Crystal, System, Theory, Remark, NQCC C_Q for ¹⁷O [MHz]
amorphous InGaZnO4 (cooled at 270 K/ps), "O atom (bonded to 2 In and 2 Zn; 3.83 Å from the defect) at an O vacancy holding two H (charge 0; as two H on metals; the missing O was bonded to 2 In and 1 Ga; nearest metals Ga at 1.8 Å, In at 2.3 Å, Zn at 2.8 Å, In at 2.9 Å and Zn at 3.5 Å)", LAK on r²SCAN geometries, such values missed their lab check; a learned potential made the glass; includes a lasting rearrangement of the glass, 1.61